Calculated properties

At the r2SCAN + transition-state theory level, interstitial hydrogen in amorphous indium–gallium–tin–zinc oxide, In:Ga:Sn:Zn = 2:1:1:2 (145-atom cell, configuration 4) (remark: a learned potential made the glass; not checked against measurements) shows a ratio of the proton's diffusivity to the deuteron's (at 100 °C) of 1.5, a ratio of the proton's diffusivity to the deuteron's (at 200 °C) of 1.4, a ratio of the proton's diffusivity to the deuteron's (at 300 °C) of 1.4 and a ratio of the proton's diffusivity to the deuteron's (at 400 °C) of 1.4.
At the r2SCAN + transition-state theory level, H interstitial in amorphous In-Si-O (In:Si = 5:1) (155-atom cell, configuration 1) (remark: a learned potential made the glass; not checked against measurements) shows a ratio of the proton's diffusivity to the deuteron's (at 100 °C) of 1.4, a ratio of the proton's diffusivity to the deuteron's (at 200 °C) of 1.3, a ratio of the proton's diffusivity to the deuteron's (at 300 °C) of 1.3 and a ratio of the proton's diffusivity to the deuteron's (at 400 °C) of 1.3.